Computed values

r²SCAN run on triclinic cadmium tin selenide CdSnSe2 [P-1, #2], neutral tin interstitial (Sn_{i}), cell size N_atoms = 24 finished: theoretical HOMO-LUMO gap = 0.178 eV
LDA run on triclinic intermetallic Nb4Ru5Ir(001) surface [P-1, #2], film thickness 12.2 Å (remark: doubtful: it includes the strain energy of another functional's geometry) finished: specific surface energy = 3.16 J m-2
PET-OMat-S (machine-learned potential) run on triclinic zinc cadmium mercury sulfide Zn3CdHg2S6 [P1, #1] finished: V/N = 23.2 Å³ per atom
PBEsol+SOC run on MgZnO2 [C222] finished: theoretical maximum bandgap in the neighbourhood of the Fermi energy = 1.908 eV, theoretical HOMO-LUMO gap = 1.908 eV; vs measured: Mg0.5Zn0.5O (alloy): band gap = 4.5 eV (film, metastable solid solution)
PBEsol run on tetragonal intermetallic Hf3Mn2Ir(101) surface [P4/mmm, #123], film thickness 12.0 Å finished: magnetic moment = 0.34 Bohr magnetons per atom
B1WC run on SnGe4Si7 [P3m1], Pb substituting for Si (site 1 of 7), 1 in 28 finished: theoretical maximum bandgap in the neighbourhood of the Fermi energy = 0.575 eV, theoretical HOMO-LUMO gap = 0.575 eV
PET-OMat-S (machine-learned potential) run on orthorhombic yttrium germanide Y2Ge3 [Immm, #71], neutral yttrium interstitial (Y_{i}), in the yttrium-rich limit, using a cell of 25 atoms finished: energy of formation = 1.11 eV
LDA run on monoclinic scandium silver tin selenide ScAgSn2Se4 [P2/m, #10], neutral scandium-on-tin antisite (Sc_{Sn}) (site 2 of 2), 32-site supercell, all Δμ = 0 relative to the elemental phases (remark: doubtful: it includes the strain energy of another functional's geometry) finished: energy of formation = -2.54 eV
SOGGA run on tetragonal gallium(III) telluride (Ga2Te3) [I4_1md, #109], antimony dopant on a tellurium site (Sb_{Te}) (2-fold site), substituted fraction x = 1/18 finished: net spin magnetisation per cell = 1 μ_B, largest atomic spin magnetic moment = 0.297 μ_B
r²SCAN run on Nb2Mn2FeAl [Cmcm] finished: DOS within ~0.4 eV of E_F = 0.838 states/eV per atom, spin polarisation of the electronic states near the Fermi level = 4.59 %, Hill shear modulus = 90.04 GPa, polycrystalline Young's modulus (Hill) = 222.2 GPa, largest atomic spin magnetic moment = 2.134 μ_B, alloy formation enthalpy from the P63/mmc parent compounds Nb2Mn3Al and Nb2Fe3Al = -15.76 meV atom⁻¹
r²SCAN run on tetragonal intermetallic Ta4Ru3Al [P4/mmm, #123] finished: formation energy from the elements = -0.29 eV atom⁻¹
HSE06 run on monoclinic intermetallic Sc2MnNi2 [C2/m, #12], neutral missing manganese atom (V_{Mn}), cell size N_atoms = 30 finished: DOS within ~0.4 eV of E_F = 0.521 states/eV per atom, spin polarisation of the electronic states near the Fermi level = -0.96 %, net spin magnetisation per cell = 4.685 μ_B, largest atomic spin magnetic moment = 4.186 μ_B
PET-MAD-S 1.6 (machine-learned potential) run on rhombohedral hafnium zinc carbide Hf2ZnC [R-3m, #166] finished: elastic tensor component C44 = 79.68 GPa, Poisson's ratio (Voigt–Reuss–Hill average) = 0.201, aggregate compressional wave velocity V_P = 4.602 km s⁻¹, transverse wave speed c_T in a polycrystalline solid = 2.816 km s⁻¹, Debye temperature Θ_D from the average sound velocity = 367.1 K
PBEsol run on rhombohedral intermetallic Ru3Ir3Co(11-20) surface [R3m, #160], film thickness 5.3 Å finished: DOS within ~0.2 eV of E_F = 1.306 states/eV per atom, spin polarisation of the electronic states near the Fermi level = -10.35 %, largest atomic spin magnetic moment = 1.736 μ_B
PBEsol run on orthorhombic platinum silicide Pt3Si [Pnma, #62], gallium dopant on a silicon site (Ga_{Si}), substituted fraction x = 1/8 finished: DOS within ~0.4 eV of E_F = 0.343 states/eV per atom
HSE06+D3(BJ) run on 2H-NbSe2 [P63/mmc] (remark: doubtful: the cells may differ in a second way, such as a distortion that only some of them made, so their differences needn't come from the stated change) finished: DOS within ~0.4 eV of E_F = 0.620 states/eV per atom
vdW-DF-cx run on La4Ni3Pb4 [R3], Sr substituting for La (7-fold site), 1 in 12 (remark: doubtful: it includes the strain energy of another functional's geometry) finished: energy of substitution = 0.12 eV
BLYP run on TiWB2 [Pmc21], (010) surface, 4.5 Å film finished: electron work function = 4.07 eV
r²SCAN run on rhombohedral intermetallic YRh4Ga2Al(10-10) surface [R-3m, #166], film thickness 6.2 Å finished: DOS within ~0.2 eV of E_F = 0.413 states/eV per atom
PBEsol run on BaCaCoN2 [C2/m] finished: formation energy from the elements = -0.63 eV atom⁻¹
r²SCAN+D3(BJ) run on Ag2CdSnSSe3 [Cm], I substituting for Se (site 2 of 2), 1 in 12 finished: theoretical maximum bandgap in the neighbourhood of the Fermi energy = 0.318 eV, theoretical HOMO-LUMO gap = 0.000 eV
r²SCAN run on monoclinic cesium rubidium lithium antimonide CsRbLiSb [P2_1/m, #11] finished: formation energy from the elements = -0.62 eV atom⁻¹
r²SCAN run on rhombohedral rubidium potassium cadmium phosphide Rb2K2CdP2(11-20) surface [R-3m, #166], film thickness 5.8 Å finished: conduction band minimum below the vacuum level = 1.15 eV
PBEsol run on orthorhombic Ba2HfOS3 [Immm, #71], arsenic dopant on a sulfur site (As_{S}) (next to 1 Hf), substituted fraction x = 1/15 finished: energy of substitution = 3.05 eV
r²SCAN+SOC run on cubic titanium trialuminide, iridium dopant on a titanium site (Ir_{Ti}), dopant: Ir, 11.1% finished: DOS within ~0.4 eV of E_F = 0.476 states/eV per atom
r²SCAN run on TiMoSi3C5 [P3m1], In substituting for Mo, 1 in 4 (remark: doubtful: the average over energy may be far from the value at the Fermi level itself, and can even change the other way) finished: DOS within ~0.4 eV of E_F = 0.233 states/eV per atom
PET-OMat-S (machine-learned potential) run on tetragonal intermetallic ScNbPd6 [P4/mmm, #123], neutral missing niobium atom (V_{Nb}), 32-site supercell, all Δμ = 0 relative to the elemental phases finished: energy of formation = 1.81 eV
HSE06 run on ordered HfSe1.2Te0.8, antimony dopant on a tellurium site (Sb_{Te}) (site 3 of 4) in a sheet, substituted fraction x = 1/8 finished: theoretical HOMO-LUMO gap = 0.000 eV
r²SCAN+D3(BJ)-ATM run on tetragonal titanium arsenide Ti3As [I-4, #82], niobium dopant on a titanium site (Nb_{Ti}) (next to 2 As and 10 Ti), substituted fraction x = 1/24 finished: DOS within ~0.4 eV of E_F = 0.776 states/eV per atom
HSE03 run on orthorhombic intermetallic Sc3Hf4Zr4(110) surface [Immm, #71], film thickness 7.7 Å finished: electron work function = 4.25 eV
r²SCAN run on tetragonal intermetallic Mg3Ru(100) surface [I4/mmm, #139], film thickness 10.2 Å (remark: doubtful: the cell's symmetry or starting geometry may have kept it from a lower structure) finished: slab thickness d between the centres of the outermost atoms = 8.706 angstrom
rVV10 run on Ca3Ni4Si4N3 [I4/mmm] finished: DOS within ~0.4 eV of E_F = 0.276 states/eV per atom